At the HSE06, on the structure from r²SCAN+U, of the electrons alone, at long wavelengths level, FeNbO₄ (iron niobium oxide) (C2/m) shows a refractive index of 2.167 and a birefringence of 0.093.